Q: What does r²SCAN+rVV10 give for the reaction O-H* + RuO4 → O-RuO3(OH)* at a full inhibitor layer of pivalic acid (bound by tBuCOOH + OH* → C5H9O2* + H2O; 2.8 per nm²) on a-SiO₂ slab with 4.1 surface OH per nm² (1.45 nm² surface unit cell) (remark: one patch of a glass that a learned potential made; the slab has a lower form)?
A: The shorter of the two reacting H-O distances at the TS is 1.10 Å, the reacting H-O distance at the transition state (longer of two) is 1.36 Å and the Ru–O distance of the forming or breaking bond in the activated complex is 2.25 Å.